Computed values

We ran PBE on FePt2Ni [P4/mmm] (remark: doubtful: it includes the strain energy of another functional's geometry) and found that its formation energy from the elements is -0.2 eV/atom.
We ran MACE-MPA-0 (machine-learned potential) on ordered W0.2Mo0.8 [I4/mmm] and found that its formation energy from the elements is 0.3 eV/atom.
We ran PBE+U on CdCoF4 [I41/a] and found that its formation energy from the elements is -2.4 eV/atom.
When Fe3Co2Pt [P-3m1] is calculated with PBEsol, the formation energy from the elements is 0.0 eV/atom.